formula & case & functional & remark & 1σ width of the In 3d core-level shift (CLS) distribution for the 12 sites where that species is In [eV] \\
\hline
low-density amorphous structure of InGaZnO4 at 4.75 grams per cubic centimetre & metal atom (of those within 4 Å) whose 1s level changes most at an O vacancy (charge +2) & r2SCAN ΔSCF & not checked against measurements; a learned potential made the glass; some sites aren't minima in HSE06; some sites include a lasting rearrangement of the glass & 0.30 \\